Simulation summary

- thortveitite-type Cd$_{2}$As$_{2}$O$_{7}$ [C2/m, no. 12], (110) facet, 16.4 Å film: HSE06@PBE calculated smallest direct gap 3.842 eV
- 3R-MoSSe [R3m], sheet, 1 layer: DFT-LDA calculated smallest direct gap 1.764 eV
- ZnO [F-43m], (110) surface, 6.4 Å film: HSE06@PBE calculated smallest direct gap 2.999 eV; vs observed: bulk ZnO (zinc blende, F-43m): band gap = 3.27 eV
- SiO$_{2}$, (001) slab, about 7 Å thick, with Se for the outermost O: PBE+D3 calculated smallest direct gap 2.446 eV
- NaRbClI [P4mm, no. 99], (110) facet, 9.7 Å film: SCAN calculated smallest direct gap 4.592 eV
- Sc$_{2}$Se$_{2}$Te [R$\bar{3}$m, no. 166], 2D slab, 1 layer: hybrid DFT (HSE06) calculated smallest direct gap 2.347 eV
- AlGaInP$_{3}$ [Cm, no. 8], (010) facet, 8.0 Å film: revPBE+D3(BJ) calculated smallest direct gap 1.686 eV
- HgPbTe$_{2}$ [R3m, no. 160], 2D slab, 3 layers: r2SCAN+D3(BJ) (remark: doubtful) calculated smallest direct gap 0.551 eV
- LaSi$_{2}$NbO$_{8}$ [I$\bar{4}$m2, no. 119]: HSEsol calculated smallest direct gap 3.993 eV
- Hf$_{3}$SSe$_{5}$ [Cm, no. 8], 2D slab, 1 layer: HSE06@PBE calculated smallest direct gap 1.597 eV
- SnBiSbTe4 [R3m], sheet, 1 layer: hybrid DFT (HSE06) calculated smallest direct gap 1.090 eV
- ZrHfO4 [P2/c], (001) surface, 10.6 Å film: HSE06@PBE calculated smallest direct gap 5.315 eV
- Ga$_{2}$O$_{3}$ [R$\bar{3}$, no. 148], (11$\bar{2}$0) facet, 5.1 Å film: DFT (PBE) calculated smallest direct gap 2.204 eV; vs observed: bulk Ga2O3 (β, monoclinic, C2/m): smallest direct gap = 4.76 eV
- 2H-WTe$_{2}$ [P6$_{3}$/mmc, no. 194]: HSE06@PBE (remark: doubtful: the step to a band edge, which was taken from another method's bands, may not hold here) calculated smallest direct gap 1.440 eV
- SnHf$_{2}$S$_{6}$ [C2/m, no. 12], 2D slab, 2 layers: rev-vdW-DF2 calculated smallest direct gap 1.455 eV
- WSiGe [P3$_{2}$12, no. 153]: hybrid DFT (HSE06) calculated smallest direct gap 0.965 eV